Calculated properties

formula	symmetry	system	theory	remark	result
DyMoO4Cl	C2/m	substitutional Mn on the Mo site (Mn_Mo)	r2SCAN with HSE06 band edges	further charges may be stable	zero-phonon energy for electron capture at a centre of charge 0 2.19 eV; relaxation energy E_rel (electron capture, initial charge 0) 0.90 eV; mean phonon energy ħω for electron capture at q = 0 76 meV; lower-bound Huang-Rhys factor for capture of an electron by the defect with charge 0 11.9; classical NMP barrier (e⁻ capture, initial charge state 0) 0.47 eV; PL peak position for radiative electron capture by the 0 charge state 1.29 eV
CdTe (cadmium(II) telluride)	-	diffusion of the Ca_Cd-Vac_Cd complex, q=-2	r²SCAN	-	3D migration barrier 1.06 eV; highest transition-state energy among solute hops 0.28 eV
InTeS	P21/c	(010) surface, ending in InTe over 2 S	r2SCAN+rVV10	-	surface energy γ 0.35 J/m^2
double perovskite strontium magnesium molybdenum oxide	I4/m	(001) surface plane, Sr2O2 termination above MgMoO4, from the bulk band edges	r²SCAN	-	electron affinity (EA) 2.17 eV
Ag2Ga2Te3Se	C2	Ag vacancy defect (Vac_Ag)	DD-RSH-CAM	-	(0/1-) defect level above the top of the valence band 0.03 eV; (0/1-) defect level below the bottom of the conduction band 1.54 eV
BaSb2Se4	P21/c	substitutional Sn on the Sb site (Sn_Sb), Wyckoff position 4e (0.4, 0.03, 0.59), at the chemical potential limit most favorable to the defect	r2SCAN+rVV10 with HSE06 band edges	further charges may be stable	defect formation energy at the valence band maximum (q = +1) -0.20 eV; defect formation energy at the valence band maximum (q = -1) 0.82 eV
Ga2TeSe2	I41md	(101) surface plane, half a plane of Ga termination above 3 Se, from the bulk band edges	HSE06	-	E_vac − E_VBM 5.53 eV
LiCaGaN2	P21/c	(010) surface, ending in LiN over CaGaN	r²SCAN	-	onset of empty surface states below the bulk CB edge 0.89 eV; mean of the two principal surface stresses (tension positive) 0.4 N/m
Bi2(SO4)3 (dibismuth trisulfate)	C2/c	(001) surface plane, Bi termination above O, from the bulk band edges	HSE06	-	electron affinity (EA) 2.12 eV
TiSi2O6	C2/c	O vacancy defect (Vac_O), frac. coords [0.14, 0.49, 0.96], Wyckoff symbol 8f	r2SCAN with HSE06 band edges	-	(2+/1+) defect level above the top of the valence band 3.12 eV; (2+/1+) defect level below the bottom of the conduction band 2.09 eV
Sr4Se3S	R-3m	substitutional N on the S site (N_S), growth conditions giving the lowest defect formation energy	r2SCAN+rVV10 with HSE06 band edges	-	defect formation energy at the valence band maximum (q = +2) 0.73 eV; defect formation energy at the valence band maximum (q = 0) 1.46 eV; defect formation energy at the valence band maximum (q = -1) 2.92 eV
Cs3MnO3	P-1	(001) surface, ending in O over Cs, from the bulk band edges	HSE06	The ionisation energy lies outside the usual range, so it may be wrong	E_vac − E_VBM 2.26 eV